Simulation summary

In3Ga3N4Sb2 (space group Cm), -3% equibiaxial strain in (100) / GGA-PBEsol (remark: doubtful) / E(ε) − E(0): 14.95 meV/atom
Hf2TiVO8 (space group C2/m), -1.6% equibiaxial strain in (001) / PET-OMat-S (machine-learned potential) / E(ε) − E(0): 5.624 meV/atom / mean biaxial stress (tension positive): -4.940 GPa